compound & case & method & remark & result \\
\hline
a-Al₂O₃ with a surface OH coverage of 7.2 per nm² & tetrakis(dimethylamido)hafnium adsorbed on a full inhibitor layer of bis(dimethylamino)dimethylsilane (bound by SiMe2(NMe2)2 + H* → SiC4H12N* + C2H7N; 1.8 per nm²), less one molecule per cell,, simulation cell cross-section 1.11 nm² & transition-state theory on r2SCAN+rVV10 & not checked against measurements; crowded by its periodic images; one patch of a glass that a learned potential made; the slab has a lower form; with estimated vibrations & activation energy of non-dissociative desorption at 250 °C (Arrhenius) 1.40 eV; log10 of the prefactor of molecular desorption in s⁻¹ at 250 °C 22.3; base-10 logarithm of the rate constant for desorption of the intact molecule in s⁻¹ at 150 °C 5.6; base-10 logarithm of the rate constant for desorption of the intact molecule in s⁻¹ at 250 °C 8.8; base-10 logarithm of the rate constant for desorption of the intact molecule in s⁻¹ at 350 °C 10.9 \\
clean Ru(0001) & (cyclopentadienyl)tris(dimethylamido)hafnium adsorbed on a full inhibitor layer of ethanethiol (bound by EtSH → C2H5S* + ½ H2; 6.3 per nm²), less one molecule per cell,, simulation cell cross-section 1.57 nm² & transition-state theory on r2SCAN+rVV10 & not checked against measurements; with estimated vibrations & activation energy of non-dissociative desorption at 250 °C (Arrhenius) 0.66 eV; log10 of the prefactor of molecular desorption in s⁻¹ at 250 °C 19.1; base-10 logarithm of the rate constant for desorption of the intact molecule in s⁻¹ at 150 °C 11.2; base-10 logarithm of the rate constant for desorption of the intact molecule in s⁻¹ at 250 °C 12.7 \\
a-SiO₂ with a surface OH coverage of 4.1 per nm² & Hf(NO3)4 adsorbed on a full inhibitor layer of bis(dimethylamino)dimethylsilane (bound by SiMe2(NMe2)2 + H* → SiC4H12N* + C2H7N; 2.1 per nm²), less one molecule per cell,, simulation cell cross-section 1.45 nm² & transition-state theory on r2SCAN+rVV10 & not checked against measurements; one patch of a glass that a learned potential made; the reference layer relaxed to a lower form; the slab has a lower form; with estimated vibrations & activation energy of non-dissociative desorption at 250 °C (Arrhenius) 0.79 eV; log10 of the prefactor of molecular desorption in s⁻¹ at 250 °C 17.7; base-10 logarithm of the rate constant for desorption of the intact molecule in s⁻¹ at 150 °C 8.2; base-10 logarithm of the rate constant for desorption of the intact molecule in s⁻¹ at 250 °C 10.0; base-10 logarithm of the rate constant for desorption of the intact molecule in s⁻¹ at 350 °C 11.2 \\
w-CoO(0001) with a bridging OH density of 5.7 × 10¹⁴ cm⁻² (Co native oxide model) & Mo(CO)6 adsorbed, simulation cell cross-section 1.40 nm² & transition-state theory on optB88-vdW//r2SCAN+rVV10 & not checked against measurements; this method nearly closes the oxide's gap & activation energy of non-dissociative desorption at 250 °C (Arrhenius) 0.50 eV; base-10 logarithm of the rate constant for desorption of the intact molecule in s⁻¹ at 150 °C 10.7; base-10 logarithm of the rate constant for desorption of the intact molecule in s⁻¹ at 250 °C 11.9; base-10 logarithm of the rate constant for desorption of the intact molecule in s⁻¹ at 350 °C 12.7; base-10 logarithm of the rate constant for desorption of the intact molecule in s⁻¹ at 450 °C 13.2 \\
amorphous Si3N4 with 4.3 NH2 and 4.3 NH per nm² & bis(ethylbenzene)molybdenum adsorbed on a full inhibitor layer of acetic acid (bound by AcOH + NH2* → C2H3O2* + NH3; 4.3 per nm²), 1.16 nm² cell & transition-state theory on r2SCAN+rVV10 & not checked against measurements; crowded by its periodic images; one patch of a glass that a learned potential made; the slab has a lower form; with estimated vibrations & activation energy of non-dissociative desorption at 250 °C (Arrhenius) 0.85 eV; log10 of the prefactor of molecular desorption in s⁻¹ at 250 °C 18.4; base-10 logarithm of the rate constant for desorption of the intact molecule in s⁻¹ at 150 °C 8.3; base-10 logarithm of the rate constant for desorption of the intact molecule in s⁻¹ at 250 °C 10.3; base-10 logarithm of the rate constant for desorption of the intact molecule in s⁻¹ at 350 °C 11.6 \\
amorphous MoO3 with 4.1 OH per nm² (a model of molybdenum's native oxide) & tetrakis(dimethylamido)molybdenum adsorbed, 1.46 nm² cell & transition-state theory on rev-vdW-DF2//r2SCAN+rVV10 & not checked against measurements; one patch of a glass that a learned potential made & activation energy of non-dissociative desorption at 250 °C (Arrhenius) 2.97 eV; base-10 logarithm of the rate constant for desorption of the intact molecule in s⁻¹ at 150 °C -15.6; base-10 logarithm of the rate constant for desorption of the intact molecule in s⁻¹ at 250 °C -8.9; base-10 logarithm of the rate constant for desorption of the intact molecule in s⁻¹ at 350 °C -4.3; base-10 logarithm of the rate constant for desorption of the intact molecule in s⁻¹ at 450 °C -1.0 \\
clean Cu(111) & methoxo(methyl)bis(methylcyclopentadienyl)hafnium adsorbed on a full inhibitor layer of ethanol (bound by EtOH → C2H5O* + ½ H2; 4.7 per nm²), less one molecule per cell,, simulation cell cross-section 1.48 nm² & transition-state theory on rev-vdW-DF2//r2SCAN+rVV10 & not checked against measurements; the inhibitors move aside, over an unknown barrier; with estimated vibrations & activation energy of non-dissociative desorption at 250 °C (Arrhenius) 0.67 eV; base-10 logarithm of the rate constant for desorption of the intact molecule in s⁻¹ at 150 °C 10.8; base-10 logarithm of the rate constant for desorption of the intact molecule in s⁻¹ at 250 °C 12.3 \\
aminated monoclinic HfO₂(001) with 3.8 × 10¹⁴ cm⁻² bridging NH₂ and 3.8 × 10¹⁴ cm⁻² bridging OH & butanethiol adsorbed, simulation cell cross-section 1.06 nm² & transition-state theory on HSE06-D3(BJ)//r2SCAN+rVV10 & not checked against measurements; the slab has a lower form & activation energy of non-dissociative desorption at 250 °C (Arrhenius) 0.84 eV; base-10 logarithm of the rate constant for desorption of the intact molecule in s⁻¹ at 150 °C 7.7; base-10 logarithm of the rate constant for desorption of the intact molecule in s⁻¹ at 250 °C 9.6; base-10 logarithm of the rate constant for desorption of the intact molecule in s⁻¹ at 350 °C 10.9; base-10 logarithm of the rate constant for desorption of the intact molecule in s⁻¹ at 450 °C 11.8 \\
bare Mo(110) & (cyclopentadienyl)indium adsorbed, 1.12 nm² cell & transition-state theory on optB88-vdW//r2SCAN+rVV10 & not checked against measurements; the adsorbed molecule has a nearly broken bond & activation energy of non-dissociative desorption at 250 °C (Arrhenius) 2.24 eV; base-10 logarithm of the rate constant for desorption of the intact molecule in s⁻¹ at 150 °C -9.6; base-10 logarithm of the rate constant for desorption of the intact molecule in s⁻¹ at 250 °C -4.4; base-10 logarithm of the rate constant for desorption of the intact molecule in s⁻¹ at 350 °C -1.0; base-10 logarithm of the rate constant for desorption of the intact molecule in s⁻¹ at 450 °C 1.5 \\
clean TiN(100) surface & RuO4 adsorbed on a full inhibitor layer of pivalic acid (bound by tBuCOOH → C5H9O2* + ½ H2; 3.9 per nm²), less one molecule per cell,, simulation cell cross-section 1.78 nm² & transition-state theory on r2SCAN+rVV10 & not checked against measurements; its electronic state is in doubt; with estimated vibrations & activation energy of non-dissociative desorption at 250 °C (Arrhenius) 4.70 eV; log10 of the prefactor of molecular desorption in s⁻¹ at 250 °C 17.8; base-10 logarithm of the rate constant for desorption of the intact molecule in s⁻¹ at 150 °C -38.2; base-10 logarithm of the rate constant for desorption of the intact molecule in s⁻¹ at 250 °C -27.5; base-10 logarithm of the rate constant for desorption of the intact molecule in s⁻¹ at 350 °C -20.2 \\
clean W(110) & Mo(C6H6)2 adsorbed on a full inhibitor layer of aniline (bound by aniline → C6H6N* + ½ H2; 2.0 per nm²), less one molecule per cell,, simulation cell cross-section 1.48 nm² & transition-state theory on rev-vdW-DF2//r2SCAN+rVV10 & not checked against measurements; a structure isn't fully relaxed; with estimated vibrations & activation energy of non-dissociative desorption at 250 °C (Arrhenius) 3.73 eV; base-10 logarithm of the rate constant for desorption of the intact molecule in s⁻¹ at 150 °C -26.9; base-10 logarithm of the rate constant for desorption of the intact molecule in s⁻¹ at 250 °C -18.3; base-10 logarithm of the rate constant for desorption of the intact molecule in s⁻¹ at 350 °C -12.6 \\
amorphous WO₃ with 4.1 × 10¹⁴ OH/cm² (model of W native oxide) & (benzene)(1,3-cyclohexadiene)ruthenium adsorbed, simulation cell cross-section 1.46 nm² & transition-state theory on r2SCAN+rVV10 & not checked against measurements; one patch of a glass that a learned potential made & activation energy of non-dissociative desorption at 250 °C (Arrhenius) 0.85 eV; log10 of the prefactor of molecular desorption in s⁻¹ at 250 °C 18.1; base-10 logarithm of the rate constant for desorption of the intact molecule in s⁻¹ at 150 °C 7.9; base-10 logarithm of the rate constant for desorption of the intact molecule in s⁻¹ at 250 °C 9.8; base-10 logarithm of the rate constant for desorption of the intact molecule in s⁻¹ at 350 °C 11.1; base-10 logarithm of the rate constant for desorption of the intact molecule in s⁻¹ at 450 °C 12.1 \\